Calculated properties

clean (111) surface of platinum, O atom (bonded to C; O-C 1.14 Å; one of 3 alike) of intact adsorbed Mo(CO)6, areal coverage of 0.94 per square nanometer / r²SCAN ΔSCF on r²SCAN+rVV10 geometries (remark: not checked against measurements; at best metastable, as a reacted form is lower; a charge-transfer final state, so the main line may lie higher) / O 1s XPS chemical shift (work function of the adsorbate-free surface added) from O bound to C in gas-phase molybdenum hexacarbonyl: -1.65 eV / final-state (screening) part of the O 1s shift (relative to O bonded to C in gaseous hexacarbonylmolybdenum, after adding the adsorbate-free surface's work function): -2.18 eV
amorphous Al2O3 capped with amorphous ZrO2, O atom (bonded to 3 Al at 1.72 to 1.82 Å; 2.3 Å from the defect's centre; 2.6 Å into the amorphous Al2O3 from the interface) at an O vacancy (charge 0; 4.2 Å into the amorphous Al2O3 from the interface) in a stack / r²SCAN ΔSCF on HSE06 geometries (remark: atoms' shifts narrowly missed their lab check; one small model of the interface) / O 1s BE shift vs. the same atom without the defect: 0.00 eV
amorphous multicomponent oxide with In, Ga and Zn cations in a mole ratio of 2:1:2, O atom (neighbours In at 2.03 Å (which has 4 O), Zn at 2.05 Å (3 O), In at 2.13 Å (5 O), In at 2.29 Å (6 O); 2.96 Å from the defect) at an O vacancy with one H 2.2 Å away (charge -1; as H on metal; the missing O was bonded to 1 In and 3 Zn; the metals nearest to the vacant site are Zn at 1.5 Å, In at 1.9 Å, Zn at 2.4 Å, Zn at 2.5 Å and Zn at 3.7 Å) / r²SCAN ΔSCF (remark: not checked against measurements; a learned potential made the glass; metals trap two of the electrons, and in HSE06 such forms are almost never as stable as charge +1; without the cell's charged background, about 0.2 eV higher per unit of positive charge) / O 1s chemical shift in binding energy, referenced to the average of all O sites in the defect-free film: 0.20 eV
adsorbate-free (111) surface of CoSi2 with Si/Co/Si as its top three atomic layers, O atom (in C4CoO4; bonded to C; O-C 1.15 Å; one of 6 alike) of reacted Co2(CO)8 (split into 2 × C4CoO4 (on Co and Si)), areal coverage of 0.91 per square nanometer / PBEsol ΔSCF on r²SCAN+rVV10 geometries (remark: not checked against measurements; other products may be lower) / ΔE_B(O 1s) + Φ(adsorbate-free surface), relative to the average over 6 O bonded to C in gaseous Co2(CO)8: -2.21 eV
amorphous SiO2 layer between (001)-oriented TiN electrodes with an additional 1.7 oxygen atoms per square nanometre, O atom (bonded to 2 Si at 1.61 to 1.66 Å with an angle of 138°; 2.4 Å from the defect's centre; 3.7 Å into the amorphous SiO2 from the electrode's outer plane) at an O vacancy (1.9 Å into the amorphous SiO2 from the electrode's outer plane) in a stack / PBEsol ΔSCF on r²SCAN geometries (remark: atoms' shifts narrowly missed their lab check; one small model of the interface; the shift's zero is unsure by a few tenths of an eV) / ΔE_B(O 1s) relative to the mean E_B 3 to 5.5 Å from the metal in amorphous SiO2 without the defect: -0.94 eV / O 1s initial-state BE shift relative to the average for atoms between 3 and 5.5 Å from the metal in pristine amorphous SiO2: -0.69 eV / total minus initial-state O 1s binding-energy shift, both referenced to the average 3–5.5 Å from the metal in amorphous SiO2 without the defect: -0.25 eV
cubic Y2O3, Bi_Y, charge 0, on the Y site with 6 O at 2.28 Å, atom: O with 3 Y at 2.24 to 2.34 Å and 1 Bi at 2.37 Å, 2.4 Å from the defect / PBEsol ΔSCF on r²SCAN geometries (remark: such values missed their lab check) / ΔE_B(O 1s) relative to the perfect crystal: -0.04 eV
ordered Hf0.5Zr0.5O2 (Pc, monoclinic), C_O-La_Hf associate, polar orthorhombic phase, Hf and Zr in alternate (001) planes, charge +1, on the O site with 2 Hf at 2.12 to 2.24 Å and 2 Zr at 2.15 to 2.26 Å, atom: O with 1 C at 1.50 Å, 2 Zr at 2.18 to 2.32 Å and 2 Hf at 2.30 to 2.76 Å, 1.5 Å from the defect / r²SCAN ΔSCF (remark: such values missed their lab check) / O 1s XPS chemical shift vs. the equivalent site in the defect-free crystal: 1.67 eV / ΔE_B(O 1s) relative to the perfect-crystal O site average: 1.89 eV / initial-state contribution to the O 1s core-level shift relative to the same site in the perfect crystal: 1.76 eV / ΔE_B(O 1s) due to final-state effects (vs. the same site in the pristine host): -0.09 eV
amorphous Si2N2O with 1.7 NH2, 3.4 OH and 3.4 NH per nm², O atom (bonded to C and Hf; accepting an H bond from N; one of 4 alike) of intact adsorbed Hf(OMe)4, coverage 0.85 per nm² / HSE06 ΔSCF on r²SCAN+rVV10 geometries (remark: not checked against measurements; one small patch, and a learned potential made the glass; the surface is metastable, as it has a lower form) / O 1s binding energy shift relative to O bonded to C and Hf in gas-phase Hf(OMe)4: -0.64 eV
amorphous HfO2 on amorphous InGa3Zn2O8, O atom (bonded to 1 H at 1.00 Å, 1 Ga at 1.81 Å and 1 In at 2.16 Å; bonded to the added H; 3.6 Å into the amorphous InGa3Zn2O8 from the interface) at N on O's site with added H (charge 0; 4.9 Å into the amorphous InGa3Zn2O8 from the interface) in a stack / HSE06 ΔSCF (remark: atoms' shifts narrowly missed their lab check; one small model of the interface; includes a wider rearrangement of the stack) / O 1s XPS peak shift toward higher binding energy from the average position inside the amorphous InGa3Zn2O8 before the defect is introduced: 0.60 eV
amorphous multicomponent oxide with In, Ga and Zn cations in a mole ratio of 4:1:1, O atom (neighbours Zn at 1.89 Å (which has 4 O), Zn at 1.96 Å (5 O), In at 1.98 Å (5 O); 2.5 Å from the defect) at an O vacancy with one H 3.7 Å away (charge -1; as H on metal; the missing O was bonded to 4 In; the metals nearest to the vacant site are Ga at 1.7 Å, In at 1.7 Å, In at 1.8 Å, In at 3.2 Å and Zn at 3.6 Å) / r²SCAN ΔSCF (remark: not checked against measurements; a learned potential made the glass; it may ionize in a larger cell; metals trap two of the electrons, and in HSE06 such forms are almost never as stable as charge +1; without the cell's charged background, about 0.2 eV higher per unit of positive charge) / O 1s chemical shift in binding energy, referenced to the average of all O sites in the defect-free film: -0.70 eV
α-cristobalite SiO2(101) with 4.9 single silanols per nm², O atom (in C10H10LaO3; bonded to 2 O) of the adsorbed product of the step O-La(C5H5)2* + O3 → O-La(C5H5)(C5H5O3)* (earlier: LaCp3 binds at O-H and loses Cp as CpH), coverage 0.61 per nm² / HSE06 ΔSCF on r²SCAN+rVV10 geometries (remark: not checked against measurements; the product may have lower forms; less sure, as electrons probably drifted into a level that the hole pulls down) / ΔBE(O 1s) relative to the O atom bonded to 2 O atoms in O3(g): -7.84 eV
amorphous Al2O3 MIM capacitor with Pt(111) electrodes, O atom (bonded to 3 Al at 1.83 to 1.91 Å; 4.1 Å into the amorphous Al2O3 from the electrode's outer plane) in a stack / LAK ΔSCF on r²SCAN geometries (remark: atoms' shifts narrowly missed their lab check; one small model of the interface; the shift's zero is unsure by a few tenths of an eV) / oxygen 1s binding energy minus its average over the amorphous Al2O3 region 3 to 5.5 Å away from the metal: -0.72 eV